rock-salt AlN, (110) facet, terminated by a half layer of AlN over AlN; r2SCAN; Al surface-atom displacement along the outward normal, referenced to the slab center -0.20 Å; N surface-atom displacement along the outward normal, referenced to the slab center -0.05 Å
SrMg₄Ag₂ (space group P4₂/mnm), (211) facet, terminated by Mg over MgAg; r2SCAN; Mg surface-atom displacement along the outward normal, referenced to the slab center -0.05 Å
Be₂PN₃ (space group Cmc2₁), (010) facet, terminated by Be₂PN₃ over Be₂PN₃; r2SCAN; P surface-atom displacement along the outward normal, referenced to the slab center -0.25 Å; N surface-atom displacement along the outward normal, referenced to the slab center -0.05 Å; Be surface-atom displacement along the outward normal, referenced to the slab center -0.26 Å
Ca2SnO2S2 (space group C2/m), (001) surface, ending in S over Ca; r2SCAN; S surface-atom displacement along the outward normal, referenced to the slab center 0.01 Å
NiAs-type CrTe (space group P6₃/mmc), (10-12) facet, terminated by Te over 2 Cr; r2SCAN; Te surface-atom displacement along the outward normal, referenced to the slab center -0.06 Å
Pb₄Zr₃TiO₁₂ (space group Cm), (010) facet, terminated by a half layer of Pb₂Zr₂O₂ over O; r2SCAN; Pb surface-atom displacement along the outward normal, referenced to the slab center -0.50 Å; Zr surface-atom displacement along the outward normal, referenced to the slab center -0.11 Å; O surface-atom displacement along the outward normal, referenced to the slab center 0.32 Å
Sr₂Zr₇O₁₆ (space group R-3), (0001) facet, terminated by 3 O over 3 Zr; r2SCAN; O surface-atom displacement along the outward normal, referenced to the slab center 0.04 Å
AgCr₅S₈ (space group P2₁/m), (001) facet, terminated by Ag over 2 S; r2SCAN; Ag surface-atom displacement along the outward normal, referenced to the slab center -0.17 Å
CaGeN2 (space group I-42d), (100) surface, ending in N over half a plane of N and Ca2Ge2; r2SCAN; N surface-atom displacement along the outward normal, referenced to the slab center -0.49 Å
BaAgP (space group P6₃/mmc), (10-12) facet, terminated by AgP over 2 Ba; r2SCAN+rVV10; P surface-atom displacement along the outward normal, referenced to the slab center -0.27 Å; Ag surface-atom displacement along the outward normal, referenced to the slab center -0.20 Å
CaCo₂F₆ (space group P-31m), (10-11) facet, terminated by F over F and Co; r2SCAN+U; F surface-atom displacement along the outward normal, referenced to the slab center -0.04 Å
NiAs-type BaO (space group P6₃/mmc), (10-12) facet, terminated by Ba over 2 O; r2SCAN; Ba surface-atom displacement along the outward normal, referenced to the slab center -0.16 Å